formula; symmetry; system; method; remark; result
Pd₃Al; No. 127; Hᵢ⁰, 32-atom cell; PBEsol; -; density of states within about 0.4 eV of the Fermi level 0.524 states/eV per atom
MgSc₂Pd₄Sn; No. 166; -; PBEsol; -; density of states within about 0.4 eV of the Fermi level 0.464 states/eV per atom
B2 NiAl; -; Cr_Ni, 25% Cr; r2SCAN; doubtful: the average over energy may be far from the value at the Fermi level itself, and can even change the other way; density of states within about 0.4 eV of the Fermi level 0.588 states/eV per atom
Sr₂Pt₅Ag₅; No. 47; Al_Pt (next to 5 Ag and 3 Pt), 1 in 10; PBEsol; -; density of states within about 0.4 eV of the Fermi level 0.373 states/eV per atom
InAl5P4Sb2; P3m1; neutral Al vacancy (site 1 of 5), 48-atom cell; PBEsol; -; density of states within about 0.4 eV of the Fermi level 0.182 states/eV per atom
PuZn₂; No. 227; -; r2SCAN; -; "density of states within about 0.4 eV of the Fermi level 1.297 states/eV per atom; spin polarisation near the Fermi level 53.06 %; largest spin moment on one atom 5.170 μB"
Mg2CrMn3S8; R-3m; neutral S vacancy (next to 1 Cr, 1 Mg and 2 Mn), 28-atom cell; HSE06; -; "density of states within about 0.4 eV of the Fermi level 0.187 states/eV per atom; spin polarisation near the Fermi level 93.91 %; net spin moment of the cell 30 μB; largest spin moment on one atom 4.083 μB"
MgCuO2; P4/mmm; -; PBEsol; -; "density of states within about 0.4 eV of the Fermi level 0.343 states/eV per atom; energy of mixing from MgO and CuO in the Fm-3m structure -31.37 meV/atom"
LaFe; No. 194; V_La⁰, 32-atom cell; v2-sregTM; -; "density of states within about 0.4 eV of the Fermi level 1.070 states/eV per atom; spin polarisation near the Fermi level -9.29 %; net spin moment of the cell 18.54 μB; largest spin moment on one atom 1.403 μB"
NbNiSi2; P4/nmm; -; LDA; -; "density of states within about 0.4 eV of the Fermi level 0.584 states/eV per atom; largest spin moment on one atom 0.000 μB"
Fe7Ir; I4/mmm; -; r²SCAN+rVV10; -; "density of states within about 0.4 eV of the Fermi level 0.644 states/eV per atom; spin polarisation near the Fermi level -43.57 %; largest spin moment on one atom 2.923 μB"
Ni₃ZnAl₂; No. 123; -; PBEsol; -; density of states within about 0.4 eV of the Fermi level 0.500 states/eV per atom
CaNb3O8; P1; -; r2SCAN; -; density of states within about 0.4 eV of the Fermi level 0.253 states/eV per atom
La2IrNi4Sb3; P-4m2; neutral Ni vacancy (site 1 of 3), 30-atom cell; PBEsol; -; density of states within about 0.4 eV of the Fermi level 0.892 states/eV per atom
NiCuAl₂; No. 8; Ni_Al⁰ (next to 9 Al and 3 Ni), 36-atom cell; r2SCAN; -; density of states within about 0.4 eV of the Fermi level 0.531 states/eV per atom
MnCu₃Al₄; No. 123; -; r2SCAN; -; "density of states within about 0.4 eV of the Fermi level 0.273 states/eV per atom; spin polarisation near the Fermi level -16.84 %; largest spin moment on one atom 3.078 μB"
Nb3In; Pm-3n; -; MS-B86bl; -; density of states within about 0.4 eV of the Fermi level 1.302 states/eV per atom
TiPtSi; P63mc; -; r²SCAN+SOC; -; density of states within about 0.4 eV of the Fermi level 0.396 states/eV per atom
PdNiAu₂Sn₆; No. 14; -; r²SCAN+rVV10; -; density of states within about 0.4 eV of the Fermi level 0.380 states/eV per atom
Ti₂V₆C₄AsP₃; No. 8; -; PBEsol; doubtful: the average over energy may be far from the value at the Fermi level itself, and can even change the other way; density of states within about 0.4 eV of the Fermi level 0.404 states/eV per atom
LaRhPF; No. 129; -; vdW-DF3-opt2; -; density of states within about 0.4 eV of the Fermi level 0.494 states/eV per atom
WMo₆; No. 139; Nb_Mo (site 3 of 3), 8.33% Nb; HSE06; -; density of states within about 0.4 eV of the Fermi level 0.418 states/eV per atom
Nb₂CoRh; No. 12; -; HSE06; -; density of states within about 0.4 eV of the Fermi level 0.711 states/eV per atom
La₂Pd₃Zn₆; No. 157; V_La⁰, 33-atom cell; PBEsol; -; density of states within about 0.4 eV of the Fermi level 0.476 states/eV per atom
Cr3Si-type Mo₃Al; -; Si_Al, 1 in 8; HSE06; -; density of states within about 0.4 eV of the Fermi level 0.386 states/eV per atom
Sr₂CaAg₂; No. 127; V_Ca⁰, 30-atom cell; AM05; -; density of states within about 0.4 eV of the Fermi level 0.641 states/eV per atom
YZrSb; I4/mmm; neutral Y vacancy, 30-atom cell; PBEsol; -; density of states within about 0.4 eV of the Fermi level 0.902 states/eV per atom
Ba₃ZrRu₂O₉; No. 194; Sn_Ru, 1 in 4; revTPSS; -; density of states within about 0.4 eV of the Fermi level 0.435 states/eV per atom
LaZr₂CrN₄; No. 11; -; r2SCAN; -; density of states within about 0.4 eV of the Fermi level 0.446 states/eV per atom
Mg₄Pd₃; No. 148; Hᵢ⁰, 28-atom cell; HISS; -; density of states within about 0.4 eV of the Fermi level 0.292 states/eV per atom
HfZr₂Ti₅N₈; No. 160; C_N (site 3 of 8), 12.5% C; HISS; -; density of states within about 0.4 eV of the Fermi level 0.274 states/eV per atom
HfZrTi₂S₄Se₄; No. 12; -; rev-vdW-DF2; -; "density of states within about 0.4 eV of the Fermi level 0.360 states/eV per atom; energy of mixing from HfTiS2Se2 and ZrTiS2Se2 in the P-3m1 structure 0.241 meV/atom"